Calculated properties

With r2SCAN, we obtain for CdScF₅ (space group C2/c) a theoretical band gap of 5.8 eV.
Calculations on Fr₂TlLaCl₆ (space group Fm3̄m) with HSE06 yield a theoretical band gap of 4.7 eV.
With HSE06, we obtain for Rb4CaNp3O12 (space group Im-3m) a theoretical band gap of 3.6 eV.
With HSE06, we obtain for calcium thiogallate (CaGa₂S₄) (space group P2₁/c) a theoretical band gap of 3.5 eV. When CaGa2S4 (orthorhombic, Fddd) is measured, the band gap is 4.2 eV.
With HSE06, we obtain for Nb₃VSe₆ (space group P6₃22) a theoretical band gap of 0.0 eV.
Calculations on Ta2V3Ru (space group R-3m) with r2SCAN yield a theoretical band gap of 0.0 eV.
Calculations on Zr₄Ir₃ (space group R3̄m) with r2SCAN yield a theoretical band gap of 0.0 eV.
With HSE06, we obtain for Mg₂Fe₃Ge (space group P6₃/mmc) a theoretical band gap of 0.0 eV.
Calculations on CsInSnCl6 (space group P312) with r2SCAN+rVV10 yield a theoretical band gap of 3.1 eV.
Calculations on Nb₂FeRuAs₂ (space group Pm) with HSE06 yield a theoretical band gap of 1.1 eV.
With r2SCAN, we obtain for La₈C₈Cl₅ (space group P2₁/c) a theoretical band gap of 0.0 eV.
Calculations on Ba5S4Br (space group Immm) with r2SCAN+rVV10 yield a theoretical band gap of 0.0 eV.